Computed values

r²SCAN+U ΔSCF, scaled to measurement gives K2NaAlP2 (Ibam) an energy of Eu²⁺'s lowest 4f-5d absorption of 1.79 eV and an energy of Eu²⁺'s 5d-4f emission of 1.59 eV.